{"formula": "underdense amorphous InGaZnO4 of density 5.53 g/cm³", "case": "Ga atom (bonded to 5 O; 3.93 Å from the defect) at an O vacancy (charge +2; the missing O was bonded to 2 In and 1 Ga; nearest metals In at 2.4 Å, In at 2.5 Å, Ga at 2.9 Å, Ga at 3.0 Å and Zn at 3.1 Å)", "xc": "r2SCAN", "remark": "such values missed their lab check; a learned potential made the glass", "quadrupole coupling C_Q of ⁷¹Ga [MHz]": 19.8, "field-gradient asymmetry η": 0.63}